Simulation summary

r2SCAN+rVV10 gives the etch step H2O2(g) → H2O (near the surface, with no covalent bond to it) + O (on its neighbour Si and a further Si), with the surface's Si-Si parted (the first reaction of H2O2 near the Si-Si back bond of (*Ge)(*Si)(*SiH)SiH; Ge in place of one of the site's Si neighbours) on Si(100)-(2×1), with one H on each dimer atom (1.18 nm² cell) (remark: this method missed its lab check on barriers; another bond may react more easily) an activation barrier (from the adsorbed state) of 0.75 eV, a transition-state energy (relative to the separated reactants) of 0.46 eV, a reverse barrier of 5.40 eV and an overall barrier (largest rise from any state to a later one) of 0.75 eV.